First-principles data

r²SCAN ΔSCF gives Te on Si's site next to interstitial Cl in diamond cubic Si (space group Fd-3m) (charge +1, atom: Te with 6 Si at 2.54 to 3.04 Å and 1 Cl at 2.73 Å, part of the defect) (remark: such values missed their lab check, which had only other elements; one k-point can split like atoms by about 0.3 eV) a Te 3d binding energy minus that of tellurium substituting for silicon in charge state +2 of -1.35 eV, an initial-state term of ΔE_B(Te 3d) (reference: Te on the Si site, defect charge +2) of -1.24 eV and a final-state screening term in ΔE_B(Te 3d) relative to Te_Si(q = +2) of -0.11 eV.